## WO3 in P21/c
HSE06@PBE results
calculated electronic band gap: 3.11 eV
lab value: WO3 (phase not stated): band gap = 2.7 eV (indirect, approximate)